DFT results

Compound & Case & Functional & Shortest bond length Ru-Al [Å] & Longest bond length Ru-Al [Å] & Shortest bond length Ru-Ru [Å] & Longest bond length Ru-Ru [Å] & Bond length Ru-O (to the adsorbate) [Å] & Bond length Ru-C (to the adsorbate) [Å] \\
\hline
clean (110) surface of RuAl & surface Ru atom (bonded to 6 Al and 4 Ru, and to O and C of the adsorbate; 0.1 Å above the adsorbate-free surface's top heavy atom; one of 2 alike) beside intact adsorbed CoCp(CO)2, adsorbate coverage of 1.00 per nm² & r2SCAN+rVV10 & 2.56 & 2.64 & 2.93 & 3.06 & 2.25 & 2.27 \\